GeHf2N4 (Pm)
functional: HSE06@PBE
calculated band gap: 2.39 eV

SnWO5 (I4mm)
functional: PBEsol
density: 4.898 g/cm³
mean distance to the nearest neighbour: 1.853 Å
lattice constant a: 5.285 Å
lattice constant c: 9.285 Å
mean distance from the Sn site to its 5 nearest neighbours: 1.984 Å